Calculated properties

[r²SCAN] TiP (P63/mmc), face: (0 0 1), rich: P: surface energy of the lowest termination of (001) at the P-rich limit = 1.36 J/m², work function of the lowest termination of (001) at the P-rich limit = 5.72 eV